Simulation summary

Q: What does r2SCAN meta-GGA give for D019 Mn<sub>3</sub>Ga (P6<sub>3</sub>/mmc, hexagonal) (at 300 K) (remark: metallic, and in good metals electrons carry most of the heat; the lattice part leaves out scattering by electrons, so may be too high)?
A: The lattice thermal conductivity is 13 W/(m K), the isotopically pure lattice thermal conductivity is 13 W/(m K), the lattice thermal conductivity in 100 nm grains is 10 W/(m K), the lattice thermal diffusivity is 4.6 mm²/s, the isochoric heat capacity is 2.70 MJ/(m³ K) and the heat capacity weighted anharmonic linewidth percent of frequency is 0.76.